First-principles data

diamond cubic Si [Fd-3m], Zn on Si's site next to interstitial Na, charge 0, spin 1/2, about Cs symmetry, nucleus: Si with 3 Si at 2.33 to 2.41 Å, 1 Zn at 2.71 Å and 1 Na at 2.77 Å, with the most spin by PBEsol on HSE06 geometries (remark: probably depends on the cell's size; the isotropic part lacks core polarization) => ²⁹Si isotropic hyperfine coupling constant -69.1 MHz, silicon-29 dipolar hyperfine coupling constant (A∥ − A_iso)/2 -24.2 MHz
zinc-blende Si0.5Ge0.5, Hg_Si, an ordered alloy, charge 0, spin 1, about C3v symmetry, nucleus: Si with 4 Ge at 2.36 to 2.41 Å, 2.36 Å from the atom with the most spin, mean of 3 alike by DD-PBE0 on HSE06 geometries (remark: the ground state is unsure; the isotropic part lacks core polarization) => ²⁹Si isotropic hyperfine coupling constant 2.80 MHz, silicon-29 dipolar hyperfine coupling constant (A∥ − A_iso)/2 -0.60 MHz
4H-SiC, nearest-neighbor Al_Si–B_Si pair, 4H polytype, charge -1, spin 1/2, on the hexagonal site of Si and the quasi-cubic site of Si, about Cs symmetry, nucleus: Si with 4 C at 1.85 to 1.90 Å, 1.86 Å from the atom with the most spin, mean of 2 alike by PBEsol on HSE06 geometries (remark: the isotropic part lacks core polarization) => ²⁹Si isotropic hyperfine coupling constant 19.3 MHz, silicon-29 dipolar hyperfine coupling constant (A∥ − A_iso)/2 0.17 MHz
beta-Si3N4 [P63/m], Rh on Si's site, charge 0, spin 1/2, about Cs symmetry, nucleus: Si with 4 N at 1.71 to 1.72 Å, 3.11 Å from the atom with the most spin by PBEsol on HSE06 geometries (remark: the isotropic part lacks core polarization) => ²⁹Si isotropic hyperfine coupling constant -11.9 MHz, silicon-29 dipolar hyperfine coupling constant (A∥ − A_iso)/2 -1.66 MHz
ZrSiO4 [I41/amd], vacancy of O next to a vacancy of O, charge -3, spin 1/2, about C1 symmetry, nucleus: Si with 3 O at 1.70 to 1.73 Å, 2.75 Å from the atom with the most spin by PBEsol on HSE06 geometries (remark: the isotropic part lacks core polarization) => ²⁹Si isotropic hyperfine coupling constant 12.3 MHz, silicon-29 dipolar hyperfine coupling constant (A∥ − A_iso)/2 -6.36 MHz
α-quartz SiO2 [P3221], nearest-neighbor Sn_Si–Zr_Si pair, charge +1, spin 1/2, about C1 symmetry, nucleus: Si with 4 O at 1.60 to 1.61 Å, 3.38 Å from the atom with the most spin by PBEsol on HSE06 geometries (remark: the isotropic part lacks core polarization) => ²⁹Si isotropic hyperfine coupling constant 2.03 MHz, silicon-29 dipolar hyperfine coupling constant (A∥ − A_iso)/2 -0.34 MHz
tetragonal HfSiO4 [I41/amd], Mn_Hf, charge -2, spin 5/2, about D2d symmetry, nucleus: Si with 4 O at 1.60 to 1.64 Å, 3.61 Å from the atom with the most spin, mean of 4 alike by PBEsol on HSE06 geometries (remark: the isotropic part lacks core polarization) => ²⁹Si isotropic hyperfine coupling constant -3.07 MHz, silicon-29 dipolar hyperfine coupling constant (A∥ − A_iso)/2 -0.41 MHz
o-HfO2 [Pca21], nearest-neighbor Si_Hf–V_O pair, charge +1, spin 1/2, on the O site with 4 Hf at a mean 2.18 Å, about C1 symmetry, nucleus: Si with 5 O at 1.74 to 1.86 Å, part of the defect, 3.77 Å from the atom with the most spin by hybrid DFT (HSE06) (remark: the electron may be partly the host's own; the isotropic part lacks core polarization) => ²⁹Si isotropic hyperfine coupling constant -6.85 MHz, silicon-29 dipolar hyperfine coupling constant (A∥ − A_iso)/2 -0.38 MHz